Simulation summary

Rb2CrF6 [Fm-3m] was studied in r2SCAN+U, where its mean Bader basin volume (Rb) equals 24.9 Å³, its mean Bader basin volume (Cr) equals 6.3 Å³ and its mean Bader basin volume (F) equals 15.6 Å³.
Within r²SCAN, CoFeSi2 [P2_1] is found to have a nearest neighbours (Fe–Si) of 2.26 Å and a nearest neighbours (Co–Si) of 2.28 Å.
B3CaHO6 [Pna2_1] was studied in r2SCAN shifted to the HSE06 gap, where its onset of direct absorption at 1 per μm equals 8.01 eV, its calculated onset above band gap equals 0.46 eV, its onset of direct absorption at 10 per μm equals 8.51 eV, its direct absorption at 589 nm equals 0.00 per μm and its efficiency of an ideal solar cell 0.5 μm thick by direct absorption equals 0.0 %.
Within r²SCAN, AuGa5Ru4 [P4/mmm] (remark: metallic, and in good metals electrons carry most of the heat) is found to have a bulk over shear modulus of 2.93, a longitudinal sound speed of 5.02 km/s, a transverse sound speed of 2.43 km/s, a mean sound speed of 2.73 km/s, a Debye temperature of 337 K and a minimum lattice thermal conductivity of 0.94 W/(m K).
Within r²SCAN, CaYZn3 [Cmcm] is found to have an interband ε2 (3 eV) of 3.9 and an interband ε2 (5 eV) of 6.7.
As3La2MgPd4 [P-4m2] was studied in r²SCAN, where its resistivity times mean free path along worst axis equals 33.5 ×10⁻¹⁶ Ω m².
Within r2SCAN+rVV10 shifted to the HSE06 gap, H2I4TbY [P-6m2] is found to have a refractive index at 589 nm (across c) of 2.42 and a refractive index at 589 nm (along c) of 2.39.
Within r²SCAN, CoMn3Rh12 [P4/mmm] is found to have a magnetisation of 0.003 T and a spin polarisation at Fermi level of -13 %.
AgAu3I8Rb2 [C2/c] was studied in r2SCAN+rVV10, where its bulk modulus equals 16 GPa.
Within r²SCAN, CaRh4Si3 [P4/mmm] (remark: metallic, and in good metals electrons carry most of the heat) is found to have a bulk over shear modulus of 2.12, a longitudinal sound speed of 5.92 km/s, a transverse sound speed of 3.18 km/s, a mean sound speed of 3.56 km/s, a Debye temperature of 422 K and a minimum lattice thermal conductivity of 1.1 W/(m K).
Bi4NbTi4 [I4/m] was studied in r²SCAN, where its resistivity times mean free path along worst axis equals 35.0 ×10⁻¹⁶ Ω m² and its spin polarisation of current equals 7 %.
Nb6PdPt [Pm-3] was studied in r²SCAN, where its unscreened plasma energy of free electrons equals 2.84 eV, its lowest plasmon equals 13.94 eV, its plasmonic quality −ε1/ε2 at 633 nm equals 0.17, its sunlight absorbed by an opaque piece equals 32 %, its daylight through a 10 nm film equals 11 % and its mean interband ε2 from 800 to 2500 nm equals 72.
Cs3Cu3P2 [R-3m] was studied in r2SCAN+rVV10, where its field gradient Vzz (Cu) equals -10.9 ×10²¹ V/m², its field gradient's asymmetry (Cu) equals 0.09, its quadrupole coupling size (Cu) equals 57.9 MHz, its highest NQR line (Cu) equals 29.0 MHz, its field gradient Vzz (P) equals -0.021 ×10²¹ V/m² and its field gradient's asymmetry (P) equals 0.00.
Within r²SCAN, Y3NiZn [Fmmm] is found to have a states at the Fermi level of 0.78 per eV per atom.
Li8O6Pu [R-3] was studied in r2SCAN shifted to the HSE06 gap, where its onset of direct absorption at 1 per μm equals 3.74 eV, its calculated onset above band gap equals 0.10 eV, its onset of direct absorption at 10 per μm equals 6.64 eV, its direct absorption at 589 nm equals 0.00 per μm and its efficiency of an ideal solar cell 0.5 μm thick by direct absorption equals 0.3 %.
VOBr [Pmmn] was studied in GW (G₀W₀@r2SCAN), where its calculated least direct gap equals 2.06 eV, its calculated band gap with spin-orbit coupling equals 2.01 eV, its quasiparticle weight at valence top equals 0.69 and its quasiparticle weight at conduction bottom equals 0.67.
Within r2SCAN+rVV10, CuInAt4 [I-4] is found to have an electron mass (in the ab plane) of 0.19 m_e and an electron mass (along c) of 0.25 m_e.
Br9Cr2Cs3Li [P-3m1] was studied in HSE06, where its calculated band gap equals 0.38 eV.
Within r2SCAN+rVV10, Ca2Se5Sn2 [Cmc2_1] is found to have a mean Bader basin volume (Ca) of 14.8 Å³, a mean Bader basin volume (Sn) of 22.4 Å³ and a mean Bader basin volume (Se) of 33.9 Å³.
Within r2SCAN+rVV10, As3BiTe4Y8 [R-3m] is found to have a reflectance (450 nm) of 30 %, a reflectance (550 nm) of 27 %, a reflectance (633 nm) of 25 % and a reflectance (650 nm) of 25 %.
GaCl3 [C2/m] was studied in r2SCAN+rVV10, where its electron effective mass equals 0.65 m_e.
Within HSE06, Rb2MnFeBr6 [C2/m] is found to have a sizes of the largest moments within atomic spheres (Mn) of 4.51 μB and a sizes of the largest moments within atomic spheres (Fe) of 3.60 μB.
Within r²SCAN, MgMn3Rh4 [Pmmm] is found to have a resistivity times mean free path along worst axis of 75.4 ×10⁻¹⁶ Ω m².
Within r2SCAN+rVV10, BaPdTe3Zr [P2_1/m] is found to have an electrons per atom (filled shells, Ba 5p) of 6.0, a band centre from the Fermi level (filled shells, Ba 5p) of -14.08 eV, an electrons per atom (filled shells, Pd 4d) of 9.4, a band centre from the Fermi level (filled shells, Pd 4d) of -2.78 eV, an electrons per atom (filled shells, Zr 4d) of 2.9 and a band centre from the Fermi level (filled shells, Zr 4d) of -3.01 eV.
Cu2I6Tc [R-3] was studied in r2SCAN+rVV10, where its largest spin moment within a sphere equals 2.18 μB.
Within HSE06, RbGeNbS5 [P-1] is found to have a calculated band gap of 1.54 eV.
Within r²SCAN, Ag2Ge2Pr [I4/mmm] is found to have a shear modulus of 48.0 GPa, a Young's modulus of 122 GPa, a Poisson ratio of 0.27, a density of 8.13 g/cm³, a hydrostatic bulk modulus of 89.9 GPa and a universal anisotropy index of 0.17.
Within r²SCAN, Mg4Pd3Zn [P4/mmm] is found to have a permittivity at 633 nm (ε1) of -14 and a permittivity at 633 nm (ε2) of 11.
Within r2SCAN+rVV10, C16H13NO3 [P-1] is found to have an electron effective mass of 5.00 m_e.
Within r²SCAN, Ni8RhS8 [Fm-3m] is found to have a mean Bader charge (Ni) of 0.51 e, a mean Bader charge (Rh) of 0.54 e and a mean Bader charge (S) of -0.58 e.
Within r2SCAN+rVV10, BiKSr [Pnma] is found to have a formation energy of -0.88 eV/atom.
Y2TaRuSi2 [P-4m2] was studied in r²SCAN, where its states at Fermi level with spin-orbit coupling equals 0.55 per eV per atom and its cohesive energy with spin-orbit coupling equals 5.90 eV/atom.